| Crystal | Symmetry | Method | Mixing enthalpy with respect to C2/c SiO2 and C2/c GeO2 [meV/atom] |
|---|---|---|---|
| SiGe7O16 | P1 | rigid-ion Morse (force field) | 4.502 |